Computed values

## O9 Pb1 Si4 (C2, No. 5)
r²SCAN+rVV10 results
mean atomic volume: 11.0 Å³ per atom

## Al2 Ge1 O6 Zn1 (P-3m1, No. 164)
r²SCAN+D3(BJ) results
lowest q = 0 optical phonon frequency ν_opt (minus sign if imaginary): 46.05 cm^-1

## hcp Sr (P63/mmc)
DFT (r2SCAN) results
remark: without LO-TO splitting
maximum zone-center phonon frequency (no LO-TO splitting): 94 cm^-1

## La2PdZnO6 (lanthanum palladium zinc oxide) (R-3, No. 148)
PBEsol+DMFT results
largest long-lived d-shell local moment in the paramagnetic state: 0.000 Bohr magnetons
largest instantaneous d-electron local moment: 1.107 Bohr magnetons

## intermetallic Mo3Ni2 (C2/m, No. 12)
DFT (r2SCAN) results
lowest q = 0 optical phonon frequency ν_opt (minus sign if imaginary): 130.4 cm^-1

## Cd1 S1 Te4 Zn4 (I-4, No. 82)
DFT (r2SCAN) results
directionally averaged hole effective mass (harmonic mean): 0.275 m0

## intermetallic Nb3In (Cmcm, No. 63)
DFT (r2SCAN) results
N(E) within ~0.2 eV of EF: 0.648 states/eV per atom
relative energy vs. the P4/mmm polymorph: 9.32 meV per atom

## MoZnInF6 (molybdenum zinc indium fluoride) (P312, No. 149)
mBEEF results
electron effective mass: 1.00 m0